Calculated properties

r²SCAN predicts that Al substituting for Co in CoPdCuSn (P3m1) (1 in 9) has an electronic DOS in a window of about ±0.4 eV centered on the Fermi energy of 0.749 states/eV per atom.